First-principles data

Task: estimate the a photovoltaic cell's simulation (drift-diffusion, with HSE06's gap and AMSET on r2SCAN's bands) result for Ba3ZnO4 (space group R-3c) (light: 250, lifetime: 1, gap: HSE06, bands: semilocal).
Answer: laser power converter efficiency at a wavelength of 250 nm 51.5 %, open-circuit photovoltage under laser excitation at 250 nm 2.93 V, zero-bias spectral responsivity (SR) at a laser wavelength of 250 nm 197 mA/W and PV cell fill factor under monochromatic laser light at 250 nm 89 %